When CoFeC4 (R-3m, No. 166) is calculated with DFT (PBEsol), the density of states within about 0.2 eV of the Fermi level is 0.658 states/eV per atom.
We ran DFT (PBEsol) on α-TiO (C2/m) (remark: doubtful) and found that its density of states within about 0.2 eV of the Fermi level is 0.392 states/eV per atom.
When MnCoB2 (Pmn2_1, No. 31) (-0.5% axial strain in the [100] direction) is calculated with DFT (LDA), the density of states within about 0.2 eV of the Fermi level is 0.474 states/eV per atom, the spin polarisation near the Fermi level is -49.27 % and the largest spin moment on one atom is 1.835 μB.
When GeSi2C2Sn (P3m1, No. 156) is calculated with PBE+D3(BJ), the density of states within about 0.2 eV of the Fermi level is 0.126 states/eV per atom.
When Au3In2Sn3 (Pm, No. 6) (under biaxial strain of -3.6% in the (010) plane) is calculated with DFT (PBE) (remark: doubtful), the density of states within about 0.2 eV of the Fermi level is 0.482 states/eV per atom.
We ran DFT (LDA) on CrMnB8 (P2/m) and found that its density of states within about 0.2 eV of the Fermi level is 0.263 states/eV per atom, its spin polarisation near the Fermi level is 28.78 % and its largest spin moment on one atom is 0.395 μB.
We ran DFT (LDA) on CaCu5-type LaNi5 and found that its density of states within about 0.2 eV of the Fermi level is 1.206 states/eV per atom, its spin polarisation near the Fermi level is -10.47 % and its largest spin moment on one atom is 0.227 μB.
When RuNiCu2 (Cm, No. 8) is calculated with DFT (LDA), the density of states within about 0.2 eV of the Fermi level is 1.283 states/eV per atom, the mean Fermi velocity is 2.015 10⁵ m/s and the largest spin moment on one atom is 0.000 μB.
When post-perovskite CaIrO3 is calculated with PW91, the density of states within about 0.2 eV of the Fermi level is 0.612 states/eV per atom.
When InAlNSb (P3m1, No. 156) is calculated with r2SCAN+SOC, the density of states within about 0.2 eV of the Fermi level is 0.164 states/eV per atom.
When MnCoPtNi (Pmmm) (+4.5% biaxial strain in the (001) plane) is calculated with DFT (r2SCAN), the density of states within about 0.2 eV of the Fermi level is 0.532 states/eV per atom, the mean Fermi velocity is 4.945 10⁵ m/s, the spin polarisation near the Fermi level is -34.28 % and the largest spin moment on one atom is 3.860 μB.
When CoNiSi2 (Pmc2_1, No. 26) is calculated with DFT (r2SCAN), the density of states within about 0.2 eV of the Fermi level is 0.317 states/eV per atom.
When K2TaBiO6 (P4/mmm, No. 123) (fixed K2TaNbO6 cell) is calculated with DFT (PBEsol), the density of states within about 0.2 eV of the Fermi level is 0.110 states/eV per atom.
When hcp Re is calculated with DFT (r2SCAN), the density of states within about 0.2 eV of the Fermi level is 0.725 states/eV per atom.
When B2 ZrRu is calculated with DFT (PBE), the density of states within about 0.2 eV of the Fermi level is 0.303 states/eV per atom.
When tetragonal Nb4N3 (under biaxial strain of +3% in the (100) plane) is calculated with DFT (PBE), the density of states within about 0.2 eV of the Fermi level is 0.434 states/eV per atom.
When Sr2HgOsO6 (Fm-3m) is calculated with SCAN, the density of states within about 0.2 eV of the Fermi level is 0.444 states/eV per atom, the spin polarisation near the Fermi level is 100 % and the largest spin moment on one atom is 1.391 μB.
When RhCu (Pm-3m, No. 221) (pressure: 12 GPa) is calculated with WC, the density of states within about 0.2 eV of the Fermi level is 1.960 states/eV per atom and the mean Fermi velocity is 2.722 10⁵ m/s.
We ran rev-vdW-DF2 on WReS2Se2 (P-6m2, No. 187) (under biaxial strain of -1.6% in the (11-20) plane) and found that its density of states within about 0.2 eV of the Fermi level is 0.359 states/eV per atom.
When rocksalt ScN (Fm-3m, No. 225) (under biaxial strain of +4.5% in the (001) plane) is calculated with DFT (PBE), the density of states within about 0.2 eV of the Fermi level is 0.018 states/eV per atom, the energy relative to the unstrained cell is 51.02 meV/atom and the mean in-plane stress, positive in tension is 14.25 GPa.
We ran revTPSS on Ga5Sb4As (R3m, No. 160) (remark: doubtful) and found that its density of states within about 0.2 eV of the Fermi level is 0.025 states/eV per atom.
We ran SCC-DFTB (tight binding) on hcp Ag (P6_3/mmc, No. 194) (+0.5% axial strain in the [0001] direction) and found that its density of states within about 0.2 eV of the Fermi level is 0.353 states/eV per atom, its mean Fermi velocity is 10.80 10⁵ m/s, its energy relative to the unstrained cell is 0.208 meV/atom and its uniaxial stress, positive in tension is 0.428 GPa.
When AuCu2AsS4 (P-42m, No. 111) is calculated with PW91, the density of states within about 0.2 eV of the Fermi level is 0.535 states/eV per atom.
When IrPt2NiSi4 (Pm) (-3% biaxial strain in the (001) plane) is calculated with DFT (PBE), the density of states within about 0.2 eV of the Fermi level is 0.255 states/eV per atom.